Calculated properties

Formula & System & Method & Remark & q$_{IAO}$(Hf) in the ground state [e] \\
\hline
amorphous HfO$_2$ film on amorphous SiO$_2$ & Hf atom (bonded to 6 O at 1.97 to 2.73 Å; 2.1 Å from the defect's centre; 4.8 Å into the amorphous HfO2 from the other interface) at an O vacancy (charge +1; spin moment 1 μB; 5.5 Å into the amorphous HfO2 from the interface) in a stack & HSE06 & one small model of the interface & 1.38 \\